pristine RuAl(110), Cl atom (in Cl2Si; bonded to Si, and to Ru of the surface) of reacted SiCl4 (split into Cl2Si (on Ru) and 2 × Cl (on Al and Ru)), surface coverage 1.00 nm⁻² | r2SCAN+rVV10 (remark: other products may be lower) | bond length Cl-Si 2.15 Å | bond length Cl-Ru (to the surface) 2.56 Å | height above the adsorbate-free surface's top heavy atom 2.6 Å
reaction Co(CO)(NO)(g) + e⁻ → Co(CO)⁺(g) + NO⁻(g) + e⁻ | B2GP-PLYP-D3(BJ)//ωB97X-D3(BJ) (remark: not checked against measurements) | thermochemical threshold energy at 0 K 8.51 eV
the reaction CoCl2* → CoCl* + Cl* on Al/Co-terminated CoAl(110) | harmonic transition-state theory on optB88-vdW//rev-vdW-DF2 (remark: the same calculation in rev-vdW-DF2 missed its lab check on barriers; the program warned about an electronic state; it probably has a faster way to split; no saddle was found on the path) | log10 of the backward rate constant in s⁻¹ (300 °C, per site at unit coverages) 8.0
O vacancy with added H near the interface of SiO2 on the polar faces of 4H-SiC, 0.9 Å inside the amorphous SiO₂ layer from interface 1, which it forms with the Si face ((0001)) of 4H-SiC | HSE06 (remark: one site in one model; the passivant doesn't stay bonded at the defect) | net spin moment (charge state -1) 0.00 μB | length of the H atom's shortest bond, to Si (charge state -1) 1.463 Å | intrinsic atomic orbital (IAO) charge of the H atom (charge state -1) -0.10 e